Computed values

formula	space group	system	functional	remark	result
Cs4O5At	I4	neutral O interstitial, 30-atom cell	PBEsol	doubtful: the average over energy may be far from the value at the Fermi level itself, and can even change the other way	N(E) within ~0.4 eV of EF 0.382 states/eV per atom
MnPt7Ge2Bi2	I4/mmm	neutral N interstitial, 24-atom cell	r2SCAN	-	N(E) within ~0.4 eV of EF 0.443 states/eV per atom; near-EF spin polarization 8.61 %; total magnetization of the cell 8.431 μ_B; maximum site-projected spin moment 4.178 μ_B
orthorhombic BaPdZn2	Cmcm	Co_Pd, 1 in 8	HSE06	-	N(E) within ~0.4 eV of EF 0.440 states/eV per atom
hexagonal Sc4As3Te	P63/mmc	Bi_As (site 1 of 2), 4.17% Bi	HSE06	-	N(E) within ~0.4 eV of EF 0.241 states/eV per atom